| Compound | Symmetry | Theory | Remark | Energy relative to the I4/mmm order with 100% unlike pairs [meV/atom] |
|---|---|---|---|---|
| CoNiAgAl<sub>3</sub> | P4mm | HSE06 hybrid DFT | doubtful: it includes the strain energy of another functional's geometry | -91.07 |